Computed values

At the HSE06 level, the (001) surface of BaWS4 (P21/c) (ending in S over S and S, from the bulk band edges) shows a conduction band minimum below the vacuum level of 4.23 eV.

According to r²SCAN, Al and In on each other's sites in In3AlP4 (P-43m) (charge: 0) has an antisite pair formation energy (nearby sites) of -0.02 eV.